* Na2MgZrSe4 [P2/m, No. 10]: r2SCAN meta-GGA mh* (harmonic average over directions) 0.482 mₑ
* NaInP2Se3S3 [P1]: rVV10 (remark: doubtful) mh* (harmonic average over directions) 1.194 mₑ